First-principles data

crystal & space group & system & method & remark & result \\
\hline
wurtzite GaN & P63mc & As on N's site next to Ca on Ga's site, charge 0, spin 1/2, about C3v symmetry, nucleus: Ga with 4 N at 1.96 to 1.97 Å, 3.12 Å from the atom with the most spin & DD-PBE0 on HSE06 geometries & - & quadrupole coupling eQVzz/h of ⁶⁹Ga 1.27 MHz; net spin on the atom (in its Voronoi cell) 0.003 electrons \\
β-Ga2O3 & C2/m & germanium–zinc complex (Ge_Ga–Zn_Ga), charge +1, spin 1/2, on the Ga site with 4 O at a mean 1.84 Å and the Ga site with 4 O at a mean 1.84 Å, about C1 symmetry, nucleus: Ga with 4 O at 1.82 to 1.87 Å, 3.23 Å from the atom with the most spin & PBEsol on HSE06 geometries & the sign means little, as η is near 1 & quadrupole coupling eQVzz/h of ⁶⁹Ga 18.6 MHz \\